DFT results

[LDA] As5 P1, free-standing 2D crystal (remark: doubtful): ionization energy = 4.3 eV
[PBEsol] Cu-Ir compound Cu5Ir (Amm2): D_calc = 11.82 g/cm3, mean nearest-neighbour (NN) spacing = 2.514 angstrom, cell length a = 4.220 angstrom, unit-cell parameter b = 2.575 angstrom, c-axis lattice parameter = 13.18 angstrom, average distance from the Cu site to its 12 nearest neighbors = 2.563 angstrom
[r2SCAN] CaNiO2 (Pmmn), at 2 GPa: total magnetic moment per atom = 0.5 μB per atom
[HSE06] potassium osmium aluminum hydride KOsAlH6 (P312): cell length a = 4.435 angstrom, c-axis lattice parameter = 6.098 angstrom, D_calc = 4.193 g/cm3, mean nearest-neighbour (NN) spacing = 1.815 angstrom